methyl-terminated amorphous SiO₂ with residual OH (2.8 Si-CH₃ and 1.4 OH per nm²), a model of SiOCH, reaction O-H* + HBpin → O-B(pin)* + H2 (HBpin = pinacolborane), supercell area 1.45 nm², p_gas = 10 Pa / transition-state theory on optB88-vdW//r2SCAN+rVV10 (remark: not checked against measurements; one patch of a glass that a learned potential made; the slab may have a lower form) / Arrhenius activation energy for desorption of the gaseous product at 250 °C 0.04 eV / log10 of the desorption rate constant of the gaseous product in s⁻¹ at 250 °C 11.5
a-HfO₂ (6.7 OH/nm²), reaction O-H* + EtI → O-C2H5* + HI (EtI = iodoethane), supercell area 1.19 nm², p_gas = 10 Pa / transition-state theory on r2SCAN+rVV10 (remark: not checked against measurements; one patch of a glass that a learned potential made) / Arrhenius activation energy for desorption of the gaseous product at 250 °C 0.39 eV / lg(A/s⁻¹), desorption of the gaseous product, T = 250 °C 15.1 / log10 of the desorption rate constant of the gaseous product in s⁻¹ at 250 °C 11.4
a-Ta₂O₅ (4.7 OH/nm²), reaction O-H* + MoOF4 → O-MoOF3* + HF, supercell area 1.27 nm², p_gas = 10 Pa / transition-state theory on ωB97M-V//r2SCAN+rVV10 (remark: not checked against measurements; one patch of a glass that a learned potential made; the slab has a lower form; with estimated vibrations) / Arrhenius activation energy for desorption of the gaseous product at 250 °C 0.57 eV / log10 of the desorption rate constant of the gaseous product in s⁻¹ at 250 °C 11.9
amorphous Si₃N₄ bearing 4.3 fluorine atoms and 4.3 NH groups per square nanometer, reaction N-H* + MoF6 → N-MoF5* + HF, supercell area 1.16 nm², p_gas = 10 Pa / transition-state theory on optB88-vdW//r2SCAN+rVV10 (remark: not checked against measurements; its edge-sharing tetrahedra may be unusually reactive; one patch of a glass that a learned potential made; the slab has a lower form; with estimated vibrations) / Arrhenius activation energy for desorption of the gaseous product at 250 °C 0.36 eV / log10 of the desorption rate constant of the gaseous product in s⁻¹ at 250 °C 12.7
a-Al₂O₃ (7.2 OH/nm²), reaction C3H7Cl2Si* + H2 → C3H8Cl2Si + H* at a full inhibitor layer of trichloro(propyl)silane (bound by Si(nPr)Cl3 + H* → SiC3H7Cl2* + HCl; 2.7 per nm²), supercell area 1.11 nm², p_gas = 10 Pa / transition-state theory on HSE06-D3(BJ)//r2SCAN+rVV10 (remark: r2SCAN+rVV10 missed its lab check on layers' densities and losses; one patch of a glass that a learned potential made; other bonds change too; the slab has a lower form) / Arrhenius activation energy for desorption of the gaseous product at 250 °C 0.90 eV / log10 of the desorption rate constant of the gaseous product in s⁻¹ at 250 °C 9.7
bare Ru(0001) surface, reaction C5H7O2* + NH3 → Hacac + NH2* at a full inhibitor layer of acetylacetone (enol) (bound by Hacac → C5H7O2* + ½ H2; 2.5 per nm²), supercell area 1.57 nm², p_gas = 10 Pa / transition-state theory on rev-vdW-DF2//r2SCAN+rVV10 (remark: r2SCAN+rVV10 missed its lab check on layers' densities and losses) / Arrhenius activation energy for desorption of the gaseous product at 250 °C 0.79 eV / log10 of the desorption rate constant of the gaseous product in s⁻¹ at 250 °C 12.3
Cu2O(100) with 5.6 bridging OH per nm² (a model of copper's native oxide), reaction O-H* + HfCp2Me2 → O-Hf(C5H5)2Me* + CH4 (HfCp2Me2 = bis(cyclopentadienyl)dimethylhafnium), 1.43 nm² cell, gas at 10 Pa / transition-state theory on optB88-vdW//r2SCAN+rVV10 (remark: not checked against measurements) / Arrhenius activation energy for desorption of the gaseous product at 250 °C 0.14 eV / log10 of the desorption rate constant of the gaseous product in s⁻¹ at 250 °C 12.2
a-TiO₂ (4.1 OH/nm²), reaction O-H* + HfCpCl3 → O-Hf(C5H5)Cl2* + HCl (HfCpCl3 = trichloro(cyclopentadienyl)hafnium), supercell area 1.46 nm², p_gas = 10 Pa / transition-state theory on optB88-vdW//r2SCAN+rVV10 (remark: not checked against measurements; one patch of a glass that a learned potential made; with estimated vibrations) / Arrhenius activation energy for desorption of the gaseous product at 250 °C 0.51 eV / log10 of the desorption rate constant of the gaseous product in s⁻¹ at 250 °C 11.1
hydroxylated monoclinic ZrO₂ (-111) surface with a bridging OH density of 4.5 nm⁻², reaction O-H* + MoOF4 → O-MoOF3* + HF, supercell area 1.33 nm², p_gas = 10 Pa / transition-state theory on rev-vdW-DF2//r2SCAN+rVV10 (remark: not checked against measurements; other bonds change too) / Arrhenius activation energy for desorption of the gaseous product at 250 °C 0.74 eV / log10 of the desorption rate constant of the gaseous product in s⁻¹ at 250 °C 8.7
wurtzite CoO(0001) with 5.7 bridging OH per nm² (a model of cobalt's native oxide), reaction O-H* + Hf(OiPr)4 → O-Hf(OiPr)3* + iPrOH (Hf(OiPr)4 = tetraisopropoxohafnium), 1.40 nm² cell, gas at 10 Pa / transition-state theory on r2SCAN+rVV10 (remark: not checked against measurements) / Arrhenius activation energy for desorption of the gaseous product at 250 °C 0.49 eV / lg(A/s⁻¹), desorption of the gaseous product, T = 250 °C 17.1 / log10 of the desorption rate constant of the gaseous product in s⁻¹ at 250 °C 12.3
ZnO(0001) (wurtzite, hydroxylated, bridging OH 5.6/nm²), reaction OH* + aniline → NHPh* + H2O, supercell area 1.08 nm², p_gas = 10 Pa / transition-state theory on r2SCAN+rVV10 (remark: not checked against measurements; the polar slab has an unscreened field) / Arrhenius activation energy for desorption of the gaseous product at 250 °C 0.99 eV / lg(A/s⁻¹), desorption of the gaseous product, T = 250 °C 16.5 / log10 of the desorption rate constant of the gaseous product in s⁻¹ at 250 °C 6.9
AlN(0001), with NH2 on three in four of the top Al atoms and NH3 on the rest, reaction N-H* + HfCl4 → N-HfCl3* + HCl, 1.00 nm² cell, gas at 10 Pa / transition-state theory on rev-vdW-DF2//r2SCAN+rVV10 (remark: not checked against measurements; the polar slab has an unscreened field) / Arrhenius activation energy for desorption of the gaseous product at 250 °C 0.34 eV / log10 of the desorption rate constant of the gaseous product in s⁻¹ at 250 °C 11.5
bare Cu(111) surface, reaction [C2H5O]* + Hf(OtBu)4 → OtBu* + [C2H5O]Hf(OtBu)3 (Hf(OtBu)4 = tetrakis(tert-butoxo)hafnium) at a full inhibitor layer of ethanol (bound by EtOH → C2H5O* + ½ H2; 4.7 per nm²), less one molecule per cell,, supercell area 1.48 nm², p_gas = 10 Pa / transition-state theory on r2SCAN+rVV10 (remark: not checked against measurements; with estimated vibrations) / Arrhenius activation energy for desorption of the gaseous product at 250 °C 1.09 eV / lg(A/s⁻¹), desorption of the gaseous product, T = 250 °C 19.0 / log10 of the desorption rate constant of the gaseous product in s⁻¹ at 250 °C 8.5
silicon (100) surface, 2×1 dimer reconstruction, with one hydrogen atom on each dimer atom, reaction Si-H* + TiI4 → Si-I* + TiHI3, supercell area 1.18 nm², p_gas = 10 Pa / transition-state theory on HSE06-D3(BJ)//r2SCAN+rVV10 (remark: not checked against measurements) / Arrhenius activation energy for desorption of the gaseous product at 250 °C 1.03 eV / log10 of the desorption rate constant of the gaseous product in s⁻¹ at 250 °C 8.5